r2SCAN meta-GGA run on Cu3PSe4 [P-43m] finished: unscreened plasma frequency = 1.98 eV, rms band velocity at the Fermi level = 3.50 ×10⁵ m/s, product of electrical resistivity ρ and carrier mean free path λ = 48.9 ×10⁻¹⁶ Ω m²
r2SCAN meta-GGA run on AuYAs2 [Cmce] finished: unscreened plasma frequency = 3.49 eV, rms band velocity at the Fermi level = 8.20 ×10⁵ m/s, product of electrical resistivity ρ and carrier mean free path λ = 37.0 ×10⁻¹⁶ Ω m², smallest principal plasma frequency = 1.19 eV, ω_p,max = 5.53 eV, resistivity scaling figure of merit ρλ for the best axis = 16.5 ×10⁻¹⁶ Ω m²
r2SCAN meta-GGA run on NiRu2Si [P4/mmm] finished: unscreened plasma frequency = 4.72 eV, rms band velocity at the Fermi level = 4.44 ×10⁵ m/s, product of electrical resistivity ρ and carrier mean free path λ = 10.1 ×10⁻¹⁶ Ω m², smallest principal plasma frequency = 4.67 eV, ω_p,max = 4.82 eV, resistivity scaling figure of merit ρλ for the best axis = 9.20 ×10⁻¹⁶ Ω m²
r2SCAN meta-GGA run on LaAg2Si2 [I4/mmm] finished: unscreened plasma frequency = 4.30 eV, rms band velocity at the Fermi level = 7.42 ×10⁵ m/s, product of electrical resistivity ρ and carrier mean free path λ = 20.6 ×10⁻¹⁶ Ω m², smallest principal plasma frequency = 4.14 eV, ω_p,max = 4.38 eV, resistivity scaling figure of merit ρλ for the best axis = 19.0 ×10⁻¹⁶ Ω m²
r2SCAN meta-GGA run on Ca2YZn [P4mm] finished: unscreened plasma frequency = 2.28 eV, rms band velocity at the Fermi level = 3.28 ×10⁵ m/s, product of electrical resistivity ρ and carrier mean free path λ = 34.9 ×10⁻¹⁶ Ω m², smallest principal plasma frequency = 2.25 eV, ω_p,max = 2.34 eV, resistivity scaling figure of merit ρλ for the best axis = 33.6 ×10⁻¹⁶ Ω m²
r2SCAN meta-GGA run on Ga4Zn3IrSr2 [P-4m2] finished: unscreened plasma frequency = 4.84 eV, rms band velocity at the Fermi level = 6.21 ×10⁵ m/s, product of electrical resistivity ρ and carrier mean free path λ = 14.7 ×10⁻¹⁶ Ω m², smallest principal plasma frequency = 2.95 eV, ω_p,max = 5.55 eV, resistivity scaling figure of merit ρλ for the best axis = 11.1 ×10⁻¹⁶ Ω m²
r2SCAN meta-GGA run on Dy9Sb5O5 [P4/n] finished: unscreened plasma frequency = 2.30 eV, rms band velocity at the Fermi level = 4.47 ×10⁵ m/s, product of electrical resistivity ρ and carrier mean free path λ = 45.4 ×10⁻¹⁶ Ω m², smallest principal plasma frequency = 1.09 eV, ω_p,max = 2.71 eV, resistivity scaling figure of merit ρλ for the best axis = 33.7 ×10⁻¹⁶ Ω m²
r2SCAN meta-GGA run on AlInCa4 [C2/c] finished: unscreened plasma frequency = 2.52 eV, rms band velocity at the Fermi level = 4.52 ×10⁵ m/s, product of electrical resistivity ρ and carrier mean free path λ = 40.2 ×10⁻¹⁶ Ω m², smallest principal plasma frequency = 0.67 eV, ω_p,max = 4.25 eV, resistivity scaling figure of merit ρλ for the best axis = 14.7 ×10⁻¹⁶ Ω m²
r2SCAN meta-GGA run on Au2Th3Si4 [C2/m] finished: unscreened plasma frequency = 2.39 eV, rms band velocity at the Fermi level = 4.24 ×10⁵ m/s, product of electrical resistivity ρ and carrier mean free path λ = 39.5 ×10⁻¹⁶ Ω m², smallest principal plasma frequency = 2.05 eV, ω_p,max = 2.89 eV, resistivity scaling figure of merit ρλ for the best axis = 29.1 ×10⁻¹⁶ Ω m²
r2SCAN meta-GGA run on TiFeAs [P-62m] finished: unscreened plasma frequency = 1.71 eV, rms band velocity at the Fermi level = 1.78 ×10⁵ m/s, product of electrical resistivity ρ and carrier mean free path λ = 32.1 ×10⁻¹⁶ Ω m², smallest principal plasma frequency = 1.23 eV, ω_p,max = 2.41 eV, resistivity scaling figure of merit ρλ for the best axis = 17.6 ×10⁻¹⁶ Ω m²
r2SCAN meta-GGA run on GaIr3La6 [P21/m] finished: unscreened plasma frequency = 1.53 eV, rms band velocity at the Fermi level = 2.17 ×10⁵ m/s, product of electrical resistivity ρ and carrier mean free path λ = 50.1 ×10⁻¹⁶ Ω m², smallest principal plasma frequency = 1.32 eV, ω_p,max = 1.87 eV, resistivity scaling figure of merit ρλ for the best axis = 34.6 ×10⁻¹⁶ Ω m²
r2SCAN meta-GGA run on Y4GeSeS2 [P2/m] finished: unscreened plasma frequency = 4.24 eV, rms band velocity at the Fermi level = 7.06 ×10⁵ m/s, product of electrical resistivity ρ and carrier mean free path λ = 20.1 ×10⁻¹⁶ Ω m², smallest principal plasma frequency = 3.94 eV, ω_p,max = 4.60 eV, resistivity scaling figure of merit ρλ for the best axis = 18.1 ×10⁻¹⁶ Ω m²
r2SCAN meta-GGA run on Pt5Co [C2/m] finished: unscreened plasma frequency = 5.88 eV, rms band velocity at the Fermi level = 4.33 ×10⁵ m/s, product of electrical resistivity ρ and carrier mean free path λ = 7.26 ×10⁻¹⁶ Ω m², smallest principal plasma frequency = 4.72 eV, ω_p,max = 7.01 eV, resistivity scaling figure of merit ρλ for the best axis = 5.25 ×10⁻¹⁶ Ω m²
r2SCAN+rVV10 run on Y3InP [Pnma] finished: unscreened plasma frequency = 2.35 eV, rms band velocity at the Fermi level = 3.16 ×10⁵ m/s, product of electrical resistivity ρ and carrier mean free path λ = 31.1 ×10⁻¹⁶ Ω m², smallest principal plasma frequency = 0.85 eV, ω_p,max = 3.78 eV, resistivity scaling figure of merit ρλ for the best axis = 12.7 ×10⁻¹⁶ Ω m²
r2SCAN meta-GGA run on Zn3La3Si2 [Cmcm] finished: unscreened plasma frequency = 2.00 eV, rms band velocity at the Fermi level = 2.74 ×10⁵ m/s, product of electrical resistivity ρ and carrier mean free path λ = 35.7 ×10⁻¹⁶ Ω m², smallest principal plasma frequency = 1.59 eV, ω_p,max = 2.55 eV, resistivity scaling figure of merit ρλ for the best axis = 23.1 ×10⁻¹⁶ Ω m²
r2SCAN meta-GGA run on NiPTe [Pmn21] finished: unscreened plasma frequency = 4.51 eV, rms band velocity at the Fermi level = 5.13 ×10⁵ m/s, product of electrical resistivity ρ and carrier mean free path λ = 13.1 ×10⁻¹⁶ Ω m², smallest principal plasma frequency = 4.22 eV, ω_p,max = 4.68 eV, resistivity scaling figure of merit ρλ for the best axis = 12.4 ×10⁻¹⁶ Ω m²